## tetragonal Au2CdSiTe4 [I-42m]
r2SCAN+rVV10 results
ΔEf: -0.1 eV per atom

## InSi2P [Pmm2]
r2SCAN+rVV10 results
ΔEf: -0.1 eV per atom

## cubic Tl3Th [Pm-3m]
anisotropic Eliashberg theory in PBEsol results
anisotropic Eliashberg Tc: 0.2 K
experiment: superconducting temperature 0.87 K

## hexagonal Ti3ZnN2(20-21) [P63/mmc]
r2SCAN meta-GGA results
specific surface energy: 1.9 J m⁻²

## triclinic Rb2Si4O9(0 1 1) [P-1]
r2SCAN meta-GGA results
IP: 4.5 eV

## triclinic Ga6As4O15 [P-1]
r2SCAN meta-GGA results
incompressibility: 64 GPa

## rhombohedral AlGa2Li4 [R-3m]
r2SCAN meta-GGA results
magnetic moment: 0.0 μB/atom

## cubic LiSb2Se4 [Fd-3m]
r2SCAN+rVV10 results
mean atomic volume: 26 Å3/atom

## tetragonal Ga2Se5 [I4/m]
r2SCANh results
calculated direct gap Eg^dir: 2.44 eV
calculated band gap in the presence of spin-orbit coupling: 2.38 eV
ρ: 5.02 g/cc
formation energy ΔEcp relative to the most competing phases: 57 meV/atom

## tetragonal CoTaHf(2 0 1) [P4/mbm], spin-unpolarized
r2SCAN meta-GGA results
vacuum work function: 4.0 eV

## tetragonal Al4Ga2NiNa [P4/mmm]
GGA-PBEsol results
ΔEf: -0.2 eV per atom

## Bi2MnTiO6 [R3]
r2SCAN+U results
ρ: 7.77 g/cc

## monoclinic Zn2HgK2GeTe6 [C2/c]
r2SCAN meta-GGA results
ΔEf: -0.6 eV per atom

## orthorhombic BiCu [Pmma]
r2SCAN+rVV10 results
ωp,a: 6.12 eV
plasma frequency for light polarized along b: 5.36 eV
c-axis plasma frequency: 2.10 eV
maximum plasma frequency over all directions: 6.12 eV

## rhombohedral PdMgO3 [R3c]
r2SCAN+rVV10 results
mean atomic volume: 10 Å3/atom

## hexagonal Al3NiSc3Ge2(10-10) [P-62m], spin-unpolarized
r2SCAN meta-GGA results
specific surface energy: 1.2 J m⁻²